{"formula": "low-density amorphous InGaZnO4 (4.75 g/cm³)", "case": "O atom (bonded to 2 In and 1 Ga; 3.80 Å from the defect) at interstitial H (charge -1; as a hydroxyl; nearest metals Zn at 2.3 Å, Ga at 2.3 Å, In at 2.6 Å, In at 2.8 Å and In at 2.8 Å)", "xc": "HSE06 on r²SCAN geometries", "remark": "such values missed their lab check; a learned potential made the glass; it may ionize in a larger cell; metals trap two of the electrons, and in HSE06 such forms are almost never as stable as charge +1; includes a lasting rearrangement of the glass", "C_Q(¹⁷O) [MHz]": 4.88}